DFT results

HSE06 on r2SCAN geometries predicts that an In atom (bonded to 6 O; 3.87 Å from the defect) at interstitial H (charge -1; as a hydroxyl; nearest metals Zn at 2.3 Å, Ga at 2.3 Å, In at 2.6 Å, Ga at 2.7 Å and Ga at 3.2 Å) in a-InGaZnO₄ (remark: such values missed their lab check, which had only other elements; a learned potential made the glass; it may ionize in a larger cell; metals trap two of the electrons, and in HSE06 such forms are almost never as stable as charge +1; includes a lasting rearrangement of the glass) has a C_Q(¹¹⁵In) of 228 MHz.